Formula & Space group & System & Theory & Remark & Result \\
\hline
Na2LiSbS4 & I-4 & using the Na2LiSbSe4 cell parameters & TASK & doubtful & electron effective mass m* 1.23 mₑ \\
K2MnGeF6 & R-3 & parallel spin configuration & mBEEF & - & highest spin magnetic moment among all atomic sites 4.600 Bohr magnetons \\